RPBE on rescaled r²SCAN geometries run on added argon atom in amorphous TiSi, in one cell, at the highest saddle of the easiest endless path, with nearby atoms Ti 2.31, Ti 2.33, Ti 2.38, Ti 2.52, Ti 2.92 Å away, without zero-point energy (remark: not checked against measurements; for H in metallic glasses such barriers are mostly above the measured ones; a learned potential made the glass) finished: permeation barrier per Ar atom with respect to Ar gas = 7.90 eV
PBEsol on rescaled r²SCAN geometries run on an extra C atom in amorphous Ta50C25N25, in one cell, at the highest saddle of the easiest endless path, with nearby atoms C 1.33, Ta 1.96, Ta 2.23, Ta 2.34 Å away, without zero-point energy (remark: not checked against measurements; exchange with the host's own atoms wasn't searched, and may be easier; for H in metallic glasses such barriers are mostly above the measured ones; a learned potential made the glass) finished: apparent activation energy of permeation per atom, diamond reference = 2.66 eV, diffusivity activation energy (Ea) = 3.15 eV
PBEsol on rescaled r²SCAN geometries run on added carbon atom in amorphous W4N, in one cell, at the highest saddle of the easiest endless path, with nearby atoms W 2.01, W 2.07, W 2.24, W 2.24, W 2.54 Å away, without zero-point energy (remark: not checked against measurements; a cell of the glass isn't fully settled; the settled glass's own saddles weren't calculated, which makes the barrier unsure; for H in metallic glasses such barriers are mostly above the measured ones; a learned potential made the glass) finished: apparent activation energy of permeation per atom, diamond reference = 0.97 eV, diffusivity activation energy (Ea) = 1.83 eV
r2SCAN run on added sulfur atom in amorphous Ti37Al27C36, in one cell, at the highest saddle of the easiest endless path, with nearby atoms Al 2.24, Al 2.25, Al 2.35, Ti 3.14, Ti 3.14, Ti 3.28 Å away, without zero-point energy (remark: not checked against measurements; a cell of the glass isn't fully settled; the settled glass's own saddles weren't calculated, which makes the barrier unsure; for H in metallic glasses such barriers are mostly above the measured ones; a learned potential made the glass) finished: activation energy of permeability (per atom, from triplet-state S2 gas) = -0.03 eV
r2SCAN run on added carbon atom in amorphous W2C, in one cell, at the highest saddle of the easiest endless path, with nearby atoms W 1.91, W 1.92, W 2.10, W 2.40 Å away, without zero-point energy (remark: not checked against measurements; exchange with the host's own atoms wasn't searched, and may be easier; for H in metallic glasses such barriers are mostly above the measured ones; a learned potential made the glass) finished: apparent activation energy of permeation per atom, diamond reference = 2.41 eV, diffusivity activation energy (Ea) = 2.72 eV